Relaxed structures from a DFT study of interstitial F at the C core of the Lomer edge dislocation in SiC (F-43m)

They can include metastable forms and reference structures, such as a clean host or a free molecule. Learned potentials proposed many of the starting structures, and made any amorphous part.

The defect in the dipole's cell (C280FSi280, charge -1), relaxed in r2SCAN:
561
Lattice="15.3561 -15.482 -1.5404 15.3562 15.482 1.5401 0 0 12.3218" pbc="T T T"
Si 15.32 -13.819 -0.002
C 16.975 -12.724 -0.003
C 13.924 -12.65 -0.004
Si 15.75 -9.399 -0.003
Si 18.83 -9.443 -0.003
Si 12.739 -9.324 -0.003
Si 9.73 -9.213 -0.003
C 20.431 -8.357 -0.004
C 14.277 -8.267 -0.003
C 17.314 -8.307 -0.003
C 8.188 -8.199 -0.003
C 11.271 -8.211 -0.003
Si 6.65 -5.166 -0.003
Si 9.726 -5.166 -0.003
Si 12.734 -5.075 -0.003
Si 15.73 -4.992 -0.003
Si 18.82 -4.953 -0.005
Si 21.971 -4.874 0.001
Si 25.117 -4.874 0.001
C 8.188 -4.18 -0.003
C 5.18 -4.062 -0.003
C 11.196 -4.062 -0.003
C 14.161 -3.909 -0.003
C 17.21 -3.863 -0.003
C 20.329 -3.801 -0.007
C 26.759 -3.801 -0.007
C 23.544 -3.691 0.007
Si 7.039 -1.042 -0.003
Si 9.337 -1.042 -0.002
Si 4.18 -0.679 -0.002
Si 12.195 -0.679 -0.002
Si 1.131 -0.583 -0.002
Si 15.245 -0.584 -0.002
Si 18.348 -0.515 -0.002
Si 28.741 -0.515 -0.002
Si 21.526 -0.37 -0.006
Si 25.563 -0.37 -0.006
C 15.08 -14.904 1.538
Si 14.078 -11.565 1.538
Si 17.127 -11.632 1.538
C 18.763 -10.562 1.537
C 15.668 -10.49 1.538
C 12.68 -10.376 1.538
Si 8.188 -7.189 1.537
Si 11.272 -7.192 1.538
Si 14.287 -7.199 1.537
Si 17.326 -7.194 1.538
Si 20.436 -7.205 1.536
Si 23.544 -7.208 1.536
C 6.642 -6.18 1.538
C 9.734 -6.18 1.538
C 12.777 -6.122 1.537
C 15.786 -6.086 1.537
C 18.864 -6.079 1.537
C 21.983 -6.046 1.534
Si 8.188 -3.178 1.538
Si 5.253 -3.02 1.538
Si 11.123 -3.02 1.538
Si 14.035 -2.824 1.538
Si 17.084 -2.759 1.538
Si 20.228 -2.667 1.528
Si 26.86 -2.668 1.528
C 6.773 -2.051 1.538
C 9.603 -2.051 1.538
C 3.936 -1.76 1.538
C 12.44 -1.76 1.538
C 15.453 -1.671 1.538
C 18.534 -1.611 1.537
C 28.554 -1.611 1.537
C 21.686 -1.484 1.497
C 25.403 -1.484 1.497
Si 6.238 1.435 1.538
Si 10.138 1.435 1.538
Si 3.053 1.598 1.538
Si 13.323 1.598 1.538
Si 16.413 1.662 1.538
Si 19.432 1.758 1.54
Si 27.656 1.758 1.539
Si 22.254 2.086 1.538
Si 24.834 2.086 1.538
C 8.188 2.407 1.538
C 4.784 2.654 1.538
C 11.592 2.654 1.538
C 14.757 2.757 1.537
C 17.808 2.832 1.536
C 20.697 3.048 1.535
C 26.391 3.048 1.535
C 23.544 3.325 1.531
Si 6.623 5.946 1.537
Si 9.753 5.945 1.537
Si 12.902 6.038 1.537
Si 15.983 6.083 1.537
Si 18.994 6.158 1.537
Si 22.003 6.269 1.537
C 8.188 7.107 1.536
C 11.301 7.125 1.536
C 14.418 7.175 1.537
C 17.455 7.214 1.537
C 20.461 7.271 1.537
Si 18.998 10.406 1.538
Si 12.913 10.529 1.536
Si 16.001 10.49 1.537
C 14.522 11.619 1.538
C 17.571 11.573 1.538
Si 23.544 -2.504 1.591
Si 15.32 -13.819 3.077
C 16.975 -12.724 3.078
C 13.924 -12.649 3.079
Si 15.75 -9.399 3.078
Si 18.83 -9.443 3.078
Si 12.739 -9.324 3.078
Si 9.73 -9.213 3.078
C 20.432 -8.356 3.078
C 14.277 -8.267 3.078
C 17.314 -8.307 3.078
C 8.188 -8.199 3.078
C 11.271 -8.211 3.078
Si 6.65 -5.166 3.078
Si 9.726 -5.166 3.078
Si 12.733 -5.076 3.078
Si 15.73 -4.992 3.078
Si 18.822 -4.949 3.078
Si 21.973 -4.892 3.078
Si 25.116 -4.893 3.078
C 8.188 -4.18 3.078
C 5.181 -4.062 3.078
C 11.195 -4.062 3.078
C 14.16 -3.909 3.078
C 17.208 -3.863 3.078
C 20.331 -3.793 3.078
C 23.544 -3.765 3.078
C 26.757 -3.793 3.078
F 23.544 -1.288 3.077
Si 7.039 -1.042 3.078
Si 9.337 -1.042 3.078
Si 4.182 -0.678 3.078
Si 12.194 -0.679 3.078
Si 1.133 -0.583 3.078
Si 15.243 -0.583 3.078
Si 18.347 -0.513 3.078
Si 28.742 -0.513 3.078
Si 21.553 -0.379 3.078
Si 25.536 -0.379 3.078
C 5.902 0.376 3.078
C 10.474 0.376 3.078
C 2.807 0.515 3.078
C 13.569 0.515 3.078
C 16.652 0.578 3.078
C 19.742 0.682 3.078
C 27.347 0.682 3.078
C 22.711 1.096 3.078
C 24.377 1.096 3.078
Si 8.188 3.578 3.078
Si 4.91 3.761 3.078
Si 11.466 3.761 3.078
Si 14.605 3.85 3.078
Si 17.654 3.916 3.078
Si 20.608 4.094 3.078
Si 26.48 4.095 3.078
Si 23.544 4.281 3.078
C 6.598 4.782 3.078
C 9.778 4.782 3.078
C 12.969 4.92 3.078
C 16.064 4.992 3.078
C 19.052 5.105 3.078
C 22.013 5.266 3.078
C 25.075 5.266 3.078
Si 11.296 8.277 3.076
Si 14.406 8.287 3.078
Si 17.445 8.282 3.078
Si 20.46 8.29 3.078
C 9.749 9.436 3.074
C 12.868 9.403 3.077
C 15.946 9.396 3.078
C 18.955 9.36 3.078
Si 14.648 12.723 3.079
Si 17.697 12.658 3.078
C 16.279 13.811 3.078
C 15.076 -14.905 4.618
Si 14.078 -11.565 4.618
Si 17.127 -11.632 4.618
C 18.762 -10.562 4.618
C 15.668 -10.49 4.619
C 12.68 -10.376 4.619
Si 8.188 -7.188 4.618
Si 11.272 -7.191 4.618
Si 14.287 -7.199 4.618
Si 17.326 -7.194 4.618
Si 20.436 -7.205 4.62
Si 23.544 -7.208 4.62
C 6.642 -6.18 4.618
C 9.734 -6.18 4.618
C 12.777 -6.122 4.618
C 15.786 -6.085 4.618
C 18.864 -6.079 4.618
C 21.983 -6.046 4.621
Si 8.188 -3.178 4.618
Si 5.253 -3.02 4.618
Si 11.123 -3.02 4.618
Si 14.035 -2.824 4.618
Si 17.085 -2.759 4.617
Si 20.229 -2.667 4.627
Si 26.86 -2.668 4.627
Si 23.544 -2.505 4.565
C 6.773 -2.051 4.618
C 9.603 -2.051 4.618
C 3.935 -1.76 4.618
C 12.44 -1.76 4.618
C 15.453 -1.671 4.618
C 18.534 -1.611 4.618
C 28.554 -1.611 4.618
Si 6.238 1.435 4.618
Si 10.138 1.435 4.618
Si 3.053 1.598 4.618
Si 13.323 1.598 4.618
Si 16.413 1.662 4.618
Si 19.432 1.758 4.616
Si 27.656 1.758 4.616
Si 22.254 2.086 4.617
Si 24.834 2.086 4.617
C 8.188 2.408 4.618
C 4.784 2.655 4.618
C 11.592 2.654 4.618
C 14.757 2.757 4.618
C 17.808 2.832 4.619
C 20.697 3.048 4.621
C 26.391 3.048 4.62
C 23.544 3.325 4.624
Si 6.623 5.946 4.618
Si 9.753 5.946 4.618
Si 12.902 6.039 4.618
Si 15.982 6.083 4.618
Si 18.994 6.158 4.618
Si 22.003 6.269 4.618
C 8.188 7.108 4.618
C 11.3 7.126 4.618
C 14.418 7.175 4.618
C 17.455 7.215 4.618
C 20.461 7.271 4.618
Si 18.999 10.406 4.618
Si 12.91 10.533 4.618
Si 16.002 10.49 4.618
C 14.524 11.619 4.618
C 17.572 11.573 4.618
C 21.686 -1.484 4.658
C 25.403 -1.484 4.658
C 23.544 -3.691 6.149
Si 15.317 -13.82 6.158
C 13.922 -12.651 6.16
C 16.973 -12.725 6.158
Si 15.75 -9.398 6.158
Si 18.83 -9.443 6.159
Si 12.738 -9.323 6.159
Si 9.73 -9.212 6.159
C 20.431 -8.357 6.16
C 14.277 -8.267 6.159
C 17.314 -8.307 6.159
C 8.188 -8.198 6.159
C 11.271 -8.21 6.159
Si 6.65 -5.165 6.158
Si 9.726 -5.165 6.158
Si 12.734 -5.075 6.158
Si 15.731 -4.991 6.158
Si 18.82 -4.953 6.16
Si 21.971 -4.874 6.154
Si 25.117 -4.874 6.154
C 8.188 -4.18 6.158
C 5.18 -4.062 6.158
C 11.196 -4.062 6.158
C 14.161 -3.909 6.158
C 17.21 -3.863 6.158
C 20.329 -3.801 6.162
C 26.759 -3.801 6.162
Si 7.039 -1.042 6.158
Si 9.337 -1.042 6.158
Si 4.18 -0.679 6.158
Si 12.195 -0.679 6.158
Si 1.131 -0.583 6.158
Si 15.245 -0.584 6.158
Si 18.348 -0.515 6.157
Si 28.741 -0.515 6.157
Si 21.526 -0.37 6.162
Si 25.562 -0.37 6.162
C 5.901 0.375 6.158
C 10.475 0.375 6.158
C 2.805 0.514 6.158
C 13.571 0.514 6.158
C 16.656 0.577 6.159
C 19.746 0.68 6.163
C 27.342 0.68 6.163
C 22.721 1.059 6.155
C 24.368 1.059 6.155
Si 8.188 3.578 6.159
Si 4.91 3.761 6.159
Si 11.466 3.761 6.159
Si 14.605 3.85 6.159
Si 17.655 3.917 6.159
Si 20.608 4.096 6.159
Si 26.48 4.096 6.159
Si 23.544 4.285 6.161
C 6.598 4.782 6.159
C 9.778 4.781 6.159
C 12.969 4.92 6.159
C 16.064 4.992 6.159
C 19.053 5.106 6.159
C 22.013 5.267 6.16
C 25.076 5.268 6.16
Si 11.296 8.277 6.16
Si 14.406 8.287 6.158
Si 17.445 8.283 6.158
Si 20.46 8.291 6.158
C 9.749 9.436 6.162
C 12.868 9.403 6.159
C 15.946 9.396 6.159
C 18.955 9.36 6.158
Si 14.648 12.723 6.157
Si 17.697 12.658 6.158
C 16.279 13.811 6.158
C 15.072 -14.906 7.698
Si 14.077 -11.565 7.698
Si 17.126 -11.632 7.699
C 18.762 -10.563 7.699
C 15.667 -10.49 7.698
C 12.678 -10.377 7.699
Si 8.188 -7.187 7.699
Si 11.273 -7.19 7.699
Si 14.288 -7.199 7.699
Si 17.326 -7.195 7.699
Si 20.437 -7.204 7.698
Si 23.544 -7.205 7.698
C 6.641 -6.179 7.699
C 9.735 -6.179 7.699
C 12.777 -6.121 7.699
C 15.787 -6.085 7.699
C 18.864 -6.08 7.7
C 21.988 -6.038 7.698
Si 8.188 -3.177 7.699
Si 5.252 -3.019 7.699
Si 11.124 -3.019 7.699
Si 14.04 -2.824 7.698
Si 17.096 -2.761 7.698
Si 20.257 -2.671 7.697
Si 26.832 -2.671 7.697
Si 23.544 -2.543 7.687
C 6.772 -2.051 7.699
C 9.603 -2.051 7.699
C 3.932 -1.76 7.699
C 12.444 -1.76 7.698
C 15.461 -1.672 7.698
C 18.555 -1.613 7.698
C 28.533 -1.613 7.698
C 21.766 -1.482 7.702
C 25.323 -1.482 7.702
Si 6.237 1.434 7.699
Si 10.139 1.434 7.699
Si 3.051 1.597 7.699
Si 13.325 1.597 7.699
Si 16.415 1.661 7.699
Si 19.434 1.758 7.699
Si 27.655 1.758 7.699
Si 22.255 2.077 7.695
Si 24.833 2.077 7.695
C 8.188 2.407 7.699
C 4.783 2.654 7.699
C 11.593 2.654 7.699
C 14.759 2.757 7.699
C 17.811 2.831 7.7
C 20.701 3.044 7.699
C 26.388 3.045 7.699
C 23.544 3.316 7.698
Si 6.623 5.946 7.699
Si 9.753 5.945 7.699
Si 12.902 6.038 7.699
Si 15.982 6.083 7.699
Si 18.994 6.159 7.699
Si 22.002 6.27 7.699
C 8.188 7.107 7.7
C 11.301 7.125 7.7
C 14.418 7.175 7.699
C 17.455 7.215 7.699
C 20.461 7.272 7.699
Si 18.998 10.407 7.699
Si 12.913 10.529 7.7
Si 16.001 10.49 7.699
C 14.522 11.619 7.699
C 17.571 11.573 7.699
Si 15.317 -13.821 9.239
C 13.922 -12.651 9.237
C 16.973 -12.725 9.238
Si 15.749 -9.399 9.239
Si 18.83 -9.443 9.239
Si 12.738 -9.323 9.238
Si 9.73 -9.212 9.238
C 20.433 -8.355 9.239
C 14.277 -8.267 9.238
C 17.314 -8.308 9.239
C 8.188 -8.198 9.238
C 11.271 -8.21 9.238
Si 6.65 -5.165 9.239
Si 9.726 -5.165 9.239
Si 12.735 -5.075 9.239
Si 15.732 -4.991 9.239
Si 18.822 -4.951 9.239
Si 21.969 -4.88 9.239
Si 25.119 -4.88 9.239
C 8.188 -4.18 9.239
C 5.179 -4.062 9.239
C 11.196 -4.061 9.239
C 14.163 -3.909 9.239
C 17.213 -3.863 9.239
C 20.337 -3.795 9.239
C 26.751 -3.795 9.239
C 23.544 -3.693 9.239
Si 7.038 -1.042 9.239
Si 9.338 -1.042 9.239
Si 4.179 -0.679 9.239
Si 12.197 -0.679 9.239
Si 1.127 -0.584 9.239
Si 15.249 -0.584 9.239
Si 18.355 -0.518 9.239
Si 28.733 -0.517 9.239
Si 21.552 -0.373 9.239
Si 25.536 -0.373 9.239
C 5.9 0.375 9.239
C 10.476 0.375 9.239
C 2.802 0.514 9.239
C 13.573 0.514 9.239
C 16.661 0.576 9.239
C 19.757 0.673 9.239
C 27.332 0.674 9.239
C 22.725 1.064 9.239
C 24.364 1.064 9.239
Si 8.188 3.577 9.239
Si 4.91 3.761 9.239
Si 11.466 3.76 9.239
Si 14.606 3.849 9.239
Si 17.655 3.917 9.239
Si 20.61 4.094 9.239
Si 26.478 4.094 9.239
Si 23.544 4.279 9.239
C 6.598 4.781 9.239
C 9.778 4.781 9.239
C 12.97 4.919 9.239
C 16.065 4.992 9.239
C 19.054 5.105 9.239
C 22.014 5.265 9.239
C 25.074 5.265 9.239
Si 11.295 8.278 9.239
Si 14.406 8.286 9.239
Si 17.444 8.283 9.239
Si 20.459 8.292 9.239
C 9.744 9.444 9.238
C 12.868 9.402 9.24
C 15.945 9.397 9.239
C 18.955 9.361 9.239
Si 14.636 12.721 9.238
Si 17.692 12.658 9.239
C 16.271 13.81 9.239
C 15.076 -14.905 10.779
Si 14.077 -11.565 10.779
Si 17.127 -11.632 10.779
C 18.762 -10.563 10.778
C 15.668 -10.49 10.778
C 12.68 -10.376 10.778
Si 8.188 -7.188 10.779
Si 11.273 -7.191 10.779
Si 14.287 -7.199 10.779
Si 17.326 -7.196 10.778
Si 20.437 -7.204 10.779
Si 23.544 -7.205 10.779
C 6.641 -6.18 10.779
C 9.734 -6.18 10.779
C 12.777 -6.121 10.779
C 15.786 -6.085 10.779
C 18.864 -6.08 10.777
C 21.988 -6.037 10.779
Si 8.188 -3.177 10.779
Si 5.252 -3.019 10.779
Si 11.124 -3.019 10.779
Si 14.04 -2.824 10.779
Si 17.096 -2.761 10.78
Si 20.257 -2.671 10.78
Si 26.832 -2.671 10.78
Si 23.544 -2.543 10.79
C 6.772 -2.051 10.779
C 9.603 -2.051 10.779
C 3.932 -1.761 10.779
C 12.444 -1.761 10.779
C 15.461 -1.672 10.779
C 18.555 -1.613 10.779
C 28.533 -1.613 10.779
C 21.766 -1.482 10.775
C 25.323 -1.482 10.775
Si 6.237 1.434 10.779
Si 10.139 1.434 10.779
Si 3.051 1.597 10.779
Si 13.325 1.597 10.779
Si 16.415 1.661 10.779
Si 19.434 1.758 10.778
Si 27.655 1.758 10.778
Si 22.255 2.077 10.782
Si 24.833 2.077 10.782
C 8.188 2.407 10.779
C 4.783 2.654 10.779
C 11.593 2.653 10.779
C 14.759 2.756 10.779
C 17.811 2.831 10.778
C 20.701 3.044 10.778
C 26.388 3.045 10.778
C 23.544 3.316 10.779
Si 6.624 5.946 10.779
Si 9.752 5.946 10.779
Si 12.902 6.038 10.779
Si 15.983 6.083 10.779
Si 18.994 6.159 10.778
Si 22.002 6.27 10.778
C 8.188 7.109 10.779
C 11.299 7.127 10.779
C 14.418 7.174 10.779
C 17.455 7.215 10.779
C 20.461 7.272 10.778
Si 18.997 10.407 10.779
Si 12.91 10.531 10.779
Si 16 10.491 10.779
C 14.519 11.619 10.779
C 17.569 11.573 10.779
C 5.901 0.375 12.319
C 10.475 0.375 12.319
C 2.804 0.514 12.319
C 13.571 0.514 12.319
C 16.656 0.577 12.319
C 19.746 0.68 12.314
C 27.342 0.68 12.314
C 22.72 1.059 12.322
C 24.368 1.059 12.322
Si 8.188 3.577 12.319
Si 4.91 3.761 12.319
Si 11.466 3.76 12.319
Si 14.606 3.849 12.319
Si 17.655 3.916 12.319
Si 20.608 4.096 12.318
Si 26.48 4.096 12.318
Si 23.544 4.285 12.316
C 6.598 4.781 12.319
C 9.778 4.781 12.319
C 12.97 4.919 12.319
C 16.065 4.992 12.319
C 19.053 5.106 12.318
C 22.013 5.267 12.317
C 25.076 5.268 12.317
Si 11.295 8.278 12.319
Si 14.406 8.286 12.319
Si 17.445 8.283 12.319
Si 20.459 8.291 12.319
C 9.744 9.444 12.32
C 12.868 9.402 12.318
C 15.946 9.396 12.319
C 18.955 9.36 12.319
Si 14.636 12.721 12.32
Si 17.692 12.658 12.319
C 16.271 13.81 12.319
